Ba2HfS4 (P21/m); DFT-HSE06; computed maximum gap around the Fermi energy 3.474 eV; computed energy gap between occupied and unoccupied states 3.474 eV
ordered Mg₀.₂Zn₀.₈S₀.₈Te₀.₂ (R3m, no. 160); PBEsol+D3(BJ); m_e* 0.16 m₀
Ir₂Si (Fm3̄m, no. 225), Pb incorporated on the Si sublattice, substituted fraction x = 1/8; DFT (LDA); electronic density of states near the Fermi level (within about 0.4 eV) 0.840 states/eV per atom
Mo₈Nb₂Hf (C2/m, no. 12), (100) slab, t_film = 7.8 Å; rev-vdW-DF2 (remark: doubtful: it includes the strain energy of another functional's geometry); E_surf 3.33 J/m^2
Pr₂NBi (P4/nmm, no. 129), (100) slab, t_film = 4.6 Å; DFT-PBEsol; E_surf 0.88 J/m^2
Sn₄Sb₃Te (Cmmm, no. 65), neutral Sb monovacancy (site 1 of 2), pure-element reservoirs, 32-atom supercell; DFT (LDA); defect formation enthalpy ΔH_f 1.08 eV
Ti2Ru3Ni2Al3 (P4mm), (110) surface, 6.4 Å film; DFT-PBEsol; E_surf 2.31 J/m^2
InScTe₃ (Cmc2₁, no. 36), sheet, 1L; HSE03; ionization potential (IP) 5.55 eV
SnZrBa₂O₆ (Fm3̄m, no. 225), Ga incorporated on the Sn sublattice, substituted fraction x = 1/4; DFT-r2SCAN (remark: doubtful); total spin magnetic moment of the cell 0.332 μB; highest spin magnetic moment among all atomic sites 0.033 μB
ordered BeS₀.₅Se₀.₅ (P4̄m2, no. 115), Te incorporated on the S sublattice, substituted fraction x = 1/16; r2SCAN+D4; energy of substitution 2.08 eV
AlScY₂O₆ (P2₁/c, no. 14); DFT-HSE06; atomic volume 11.2 Å3/atom
ordered Hg₀.₂₅Zn₀.₇₅S₀.₆₂₅Se₀.₃₇₅ (R3m, no. 160), Te incorporated on the Se sublattice (site 1 of 3), substituted fraction x = 1/9; PBEsol0; computed maximum gap around the Fermi energy 1.443 eV; computed energy gap between occupied and unoccupied states 1.443 eV
Al₃Ag (Pmmn, no. 59), (010) slab, t_film = 4.0 Å; r2SCAN+rVV10 (remark: doubtful); electronic density of states near the Fermi level (within about 0.2 eV) 0.502 states/eV per atom
AlGa₂PtLa (Imm2, no. 44); DFT-PBEsol (remark: without LO-TO splitting); ω_max(Γ) 327 cm-1
AuAg4In (Cmmm); DFT-PBEsol; electronic density of states near the Fermi level (within about 0.2 eV) 0.287 states/eV per atom
ordered In₀.₂₅Ga₀.₇₅As₀.₇₅Sb₀.₂₅ (R3m, no. 160); DFT (LDA); electronic density of states near the Fermi level (within about 0.4 eV) 0.098 states/eV per atom